EAM (force field) gives AuCo4Ti in F-43m a G_VRH of 61.77 GPa, a VRH-averaged elastic modulus E of 165.3 GPa, an elastic stiffness constant C11 of 234.0 GPa, an elastic stiffness constant C12 of 137.6 GPa, an elastic stiffness constant C44 of 72.89 GPa and a Poisson's ratio from the Hill-averaged bulk and shear moduli of 0.338.